First-principles data

AlScSi (space group Cmcm) | DFT (r2SCAN) | bulk elastic modulus 104 GPa
MgBaO2 (space group P3121) | DFT (r2SCAN) | formation energy per atom -2.81 eV atom⁻¹